Simulation summary

| compound | symmetry | method | electron density of states mass [m_e] | effective density of conduction states at 300 K [per cm³] | distance to the next conduction band [eV] | hole mass [m_e] | hole density of states mass [m_e] | effective density of valence states at 300 K [per cm³] |
|---|---|---|---|---|---|---|---|---|
| orthorhombic AlOF (aluminum oxyfluoride) | #62 | r2SCAN | 0.46 | 7.9e+18 | 1.90 | 3.3 | 6.7 | 4.3e+20 |
| monoclinic Al5CuTe8 | #5 | r2SCAN+rVV10 | 0.41 | 6.5e+18 | 0.29 | 0.75 | 1.7 | 5.3e+19 |